DFT results

At the transition-state theory on PBEsol level, atomic B on a single HfS2 sheet (1T polytype, isolated adatom) (remark: the same calculation in r2SCAN+rVV10 missed its lab check on barriers; the prefactor is assumed, and may be tenfold off) shows a rate per path of hopping in the easiest direction (25 °C) of 0.076 s⁻¹, a rate per path of hopping in the easiest direction (100 °C) of 60 s⁻¹, a rate per path of hopping in the easiest direction (250 °C) of 130000 s⁻¹ and a rate per path of hopping in the easiest direction (400 °C) of 9.7e+06 s⁻¹.
According to transition-state theory on r2SCAN+rVV10, a single adsorbed iridium atom on (111)-oriented gold strained 1.5% in biaxial tension (remark: not checked against measurements; functionals disagree on its spin; only a scale, as the barrier is under 3 kT) has a rate per path of hopping in the easiest direction (250 °C) of 1.8e+11 s⁻¹ and a rate per path of hopping in the easiest direction (400 °C) of 3.2e+11 s⁻¹.
At the transition-state theory on RPBE level, a Zr adatom on Zn(0001) (remark: the same calculation in r2SCAN+rVV10 missed its lab check on barriers; the prefactor is assumed, and may be tenfold off) shows a rate per path of hopping in the easiest direction (25 °C) of 0.0068 s⁻¹, a rate per path of hopping in the easiest direction (100 °C) of 8.7 s⁻¹, a rate per path of hopping in the easiest direction (250 °C) of 32000 s⁻¹ and a rate per path of hopping in the easiest direction (400 °C) of 3.3e+06 s⁻¹.
According to transition-state theory on PBEsol with r2SCAN+rVV10's prefactor, Ga₁ on bare anatase TiO2(101) (remark: the same calculation in r2SCAN+rVV10 missed its lab check on barriers) has a rate per path of hopping in the easiest direction (25 °C) of 550000 s⁻¹, a rate per path of hopping in the easiest direction (100 °C) of 1.3e+07 s⁻¹, a rate per path of hopping in the easiest direction (250 °C) of 4.5e+08 s⁻¹ and a rate per path of hopping in the easiest direction (400 °C) of 3.2e+09 s⁻¹.
According to transition-state theory on PBEsol, a single Si adatom on Rh(110) (remark: the same calculation in r2SCAN+rVV10 missed its lab check on barriers) has a rate per path of hopping in the easiest direction (25 °C) of 8.7e+07 s⁻¹, a rate per path of hopping in the easiest direction (100 °C) of 7.1e+08 s⁻¹, a rate per path of hopping in the easiest direction (250 °C) of 7.9e+09 s⁻¹ and a rate per path of hopping in the easiest direction (400 °C) of 3e+10 s⁻¹.
According to transition-state theory on PBEsol with r2SCAN+rVV10's prefactor, a single adsorbed nickel atom on (111)-oriented iridium strained 1.5% in biaxial tension (remark: not checked against measurements; functionals disagree on its spin) has a rate per path of hopping in the easiest direction (25 °C) of 8.9e+07 s⁻¹, a rate per path of hopping in the easiest direction (100 °C) of 7.3e+08 s⁻¹, a rate per path of hopping in the easiest direction (250 °C) of 8.1e+09 s⁻¹ and a rate per path of hopping in the easiest direction (400 °C) of 3.1e+10 s⁻¹.
According to transition-state theory on RPBE with PBEsol's prefactor, a Zn adatom on Mo(100) (remark: the same calculation in r2SCAN+rVV10 missed its lab check on barriers) has a rate per path of hopping in the easiest direction (25 °C) of 620 s⁻¹, a rate per path of hopping in the easiest direction (100 °C) of 60000 s⁻¹, a rate per path of hopping in the easiest direction (250 °C) of 1.1e+07 s⁻¹ and a rate per path of hopping in the easiest direction (400 °C) of 2e+08 s⁻¹.
At the transition-state theory on r2SCAN+rVV10 with PBEsol's prefactor level, W/Ti(0001) (single adatom, 1.5% biaxial compression) (remark: not checked against measurements; functionals disagree on its spin; only a scale, as the barrier is under 3 kT) shows a rate per path of hopping in the easiest direction (25 °C) of 1.7e+11 s⁻¹, a rate per path of hopping in the easiest direction (100 °C) of 2.7e+11 s⁻¹, a rate per path of hopping in the easiest direction (250 °C) of 4.4e+11 s⁻¹ and a rate per path of hopping in the easiest direction (400 °C) of 5.9e+11 s⁻¹.
At the transition-state theory on r2SCAN+rVV10 level, a Ga adatom on Al(111) (remark: this method missed its lab check on barriers; only a scale, as the barrier is under 3 kT) shows a rate per path of hopping in the easiest direction (25 °C) of 2.1e+11 s⁻¹, a rate per path of hopping in the easiest direction (100 °C) of 3.2e+11 s⁻¹, a rate per path of hopping in the easiest direction (250 °C) of 5.4e+11 s⁻¹ and a rate per path of hopping in the easiest direction (400 °C) of 7.2e+11 s⁻¹.
According to transition-state theory on RPBE with PBEsol's prefactor, a single adsorbed copper atom on (111)-oriented platinum strained 1.5% in biaxial tension (remark: not checked against measurements) has a rate per path of hopping in the easiest direction (25 °C) of 3.2e+09 s⁻¹, a rate per path of hopping in the easiest direction (100 °C) of 1.2e+10 s⁻¹ and a rate per path of hopping in the easiest direction (250 °C) of 5.7e+10 s⁻¹.
At the transition-state theory on RPBE with r2SCAN+rVV10's prefactor level, a single V adatom on bare TaC(100) (remark: the same calculation in r2SCAN+rVV10 missed its lab check on barriers) shows a rate per path of hopping in the easiest direction (25 °C) of 3.5e+07 s⁻¹, a rate per path of hopping in the easiest direction (100 °C) of 2.5e+08 s⁻¹, a rate per path of hopping in the easiest direction (250 °C) of 2.4e+09 s⁻¹ and a rate per path of hopping in the easiest direction (400 °C) of 8.5e+09 s⁻¹.
According to transition-state theory on HSE06//r2SCAN+rVV10, a single H adatom on monolayer 1T-PtS2 (remark: the same calculation in r2SCAN+rVV10 missed its lab check on barriers; the prefactor is assumed, and may be tenfold off) has a rate per path of hopping in the easiest direction (25 °C) of 0.0011 s⁻¹, a rate per path of hopping in the easiest direction (100 °C) of 2.1 s⁻¹, a rate per path of hopping in the easiest direction (250 °C) of 12000 s⁻¹ and a rate per path of hopping in the easiest direction (400 °C) of 1.5e+06 s⁻¹.
At the transition-state theory on HSE06//r2SCAN+rVV10 with r2SCAN+rVV10's prefactor level, a single Ge adatom on bare InAs(110) (remark: the same calculation in r2SCAN+rVV10 missed its lab check on barriers) shows a rate per path of hopping in the easiest direction (25 °C) of 28000 s⁻¹, a rate per path of hopping in the easiest direction (100 °C) of 1.3e+06 s⁻¹, a rate per path of hopping in the easiest direction (250 °C) of 1.1e+08 s⁻¹ and a rate per path of hopping in the easiest direction (400 °C) of 1.2e+09 s⁻¹.
At the transition-state theory on PBEsol with r2SCAN+rVV10's prefactor level, a single Cr adatom on Re(0001) (remark: the same calculation in r2SCAN+rVV10 missed its lab check on barriers; functionals disagree on its spin; only a scale, as the barrier is under 3 kT) shows a rate per path of hopping in the easiest direction (400 °C) of 1.2e+11 s⁻¹.
According to transition-state theory on PBEsol with r2SCAN+rVV10's prefactor, a single Hf adatom on Nb(110) (remark: the same calculation in r2SCAN+rVV10 missed its lab check on barriers) has a rate per path of hopping in the easiest direction (25 °C) of 4.5e+07 s⁻¹, a rate per path of hopping in the easiest direction (100 °C) of 3.5e+08 s⁻¹, a rate per path of hopping in the easiest direction (250 °C) of 3.6e+09 s⁻¹ and a rate per path of hopping in the easiest direction (400 °C) of 1.3e+10 s⁻¹.
At the transition-state theory on r2SCAN+rVV10 level, atomic Sn on a single SnS2 sheet (1T polytype, isolated adatom) (remark: this method missed its lab check on barriers; may depend on the cell and k-mesh) shows a rate per path of hopping in the easiest direction (25 °C) of 6.2e+07 s⁻¹, a rate per path of hopping in the easiest direction (100 °C) of 5.4e+08 s⁻¹, a rate per path of hopping in the easiest direction (250 °C) of 6.4e+09 s⁻¹ and a rate per path of hopping in the easiest direction (400 °C) of 2.5e+10 s⁻¹.
At the transition-state theory on r2SCAN+rVV10 level, a single Zn adatom supported on a WS2 monolayer sheet (remark: this method missed its lab check on barriers; only a scale, as the barrier is under 3 kT) shows a rate per path of hopping in the easiest direction (25 °C) of 3.4e+11 s⁻¹, a rate per path of hopping in the easiest direction (100 °C) of 3.9e+11 s⁻¹, a rate per path of hopping in the easiest direction (250 °C) of 4.4e+11 s⁻¹ and a rate per path of hopping in the easiest direction (400 °C) of 4.8e+11 s⁻¹.
According to transition-state theory on PBEsol with r2SCAN+rVV10's prefactor, a single W adatom on two layers of pseudomorphic Nb on Ta(110) (remark: not checked against measurements; the added element's arrangement is assumed) has a rate per path of hopping in the easiest direction (25 °C) of 1100 s⁻¹, a rate per path of hopping in the easiest direction (100 °C) of 78000 s⁻¹, a rate per path of hopping in the easiest direction (250 °C) of 9.7e+06 s⁻¹ and a rate per path of hopping in the easiest direction (400 °C) of 1.4e+08 s⁻¹.
According to transition-state theory on PBEsol, a Zr adatom on W(211) (remark: the same calculation in r2SCAN+rVV10 missed its lab check on barriers) has a rate per path of hopping in the easiest direction (25 °C) of 1700 s⁻¹, a rate per path of hopping in the easiest direction (100 °C) of 120000 s⁻¹, a rate per path of hopping in the easiest direction (250 °C) of 1.5e+07 s⁻¹ and a rate per path of hopping in the easiest direction (400 °C) of 2.2e+08 s⁻¹.
According to transition-state theory on PBEsol with r2SCAN+rVV10's prefactor, a single Pt adatom on Cu(110) under 1.5% of biaxial compression (remark: not checked against measurements) has a rate per path of hopping in the easiest direction (25 °C) of 4300 s⁻¹, a rate per path of hopping in the easiest direction (100 °C) of 240000 s⁻¹, a rate per path of hopping in the easiest direction (250 °C) of 2.2e+07 s⁻¹ and a rate per path of hopping in the easiest direction (400 °C) of 2.8e+08 s⁻¹.
According to transition-state theory on r2SCAN+rVV10, a single Cr adatom supported on a MoSe2 monolayer sheet (remark: this method missed its lab check on barriers) has a rate per path of hopping in the easiest direction (25 °C) of 7.3e+08 s⁻¹, a rate per path of hopping in the easiest direction (100 °C) of 4.1e+09 s⁻¹, a rate per path of hopping in the easiest direction (250 °C) of 3e+10 s⁻¹ and a rate per path of hopping in the easiest direction (400 °C) of 8.9e+10 s⁻¹.
At the transition-state theory on rev-vdW-DF2 level, an isolated V adatom on clean Ta-terminated θ-TaN(0001) (remark: the same calculation in r2SCAN+rVV10 missed its lab check on barriers; only a scale, as the barrier is under 3 kT) shows a rate per path of hopping in the easiest direction (250 °C) of 1.3e+11 s⁻¹ and a rate per path of hopping in the easiest direction (400 °C) of 2.3e+11 s⁻¹.
According to transition-state theory on PBEsol, a Cr adatom on Pd(111) (remark: the same calculation in r2SCAN+rVV10 missed its lab check on barriers) has a rate per path of hopping in the easiest direction (25 °C) of 1e+11 s⁻¹.
At the transition-state theory on PBEsol level, a single S adatom on Ru(10-10) (remark: the same calculation in r2SCAN+rVV10 missed its lab check on barriers) shows a rate per path of hopping in the easiest direction (25 °C) of 440 s⁻¹, a rate per path of hopping in the easiest direction (100 °C) of 45000 s⁻¹, a rate per path of hopping in the easiest direction (250 °C) of 8.9e+06 s⁻¹ and a rate per path of hopping in the easiest direction (400 °C) of 1.7e+08 s⁻¹.